Simulation summary

compound & case & theory & remark & result \\
\hline
polar o-Hf0.5Zr0.5O2 co-doped on the cation sublattice with Ge (6.25%) and Ti (6.25%) & at zero stress, single quasirandom Hf14Zr14Ge2Ti2O64 supercell without domain walls, tensor axes: 1 long axis, 3 along P (P = 0 in fluorite) & HSE06 & not checked against measurements; the polar phase is strongly distorted; uncertain, as one strain is very soft; functionals disagree widely & 33 component of the piezoelectric strain tensor d -13.2 pm/V \\
α-cristobalite SiO2(101) with a single-silanol density of 4.9 nm⁻² & band of the O-H stretch of OH bonded to Si (3 modes per cell) at the reacting site before the step O-H* + HfBr4 → O-HfBr3* + HBr, computational cell 1.6 nm² in area & rev-vdW-DF2 & - & average length of the stretching bonds 0.976 angstrom \\